Calculations on K8OI3Br3 (R-3m) with DFT-HSE06 yield a computed band gap of 3.22 eV. Calculations on Hf6O (No. 148) with DFT-r2SCAN yield a computed band gap of 0.00 eV. Calculations on HfFeRhAl (No. 216) with DFT-HSE06 yield a computed band gap of 0.68 eV. Calculations on LaAu4In (No. 216) with DFT-HSE06 yield a computed band gap of 0.00 eV. Calculations on K6AlSb3 (No. 11) with r2SCAN+rVV10 yield a computed band gap of 0.81 eV. With DFT-HSE06, we obtain for Li2BaBr4 (No. 122) a computed band gap of 5.77 eV. With DFT-HSE06, we obtain for U2NiSb4 (No. 115) a computed band gap of 0.00 eV. With DFT-HSE06, we obtain for Zn2MnV3O8 (No. 12) a computed band gap of 1.98 eV.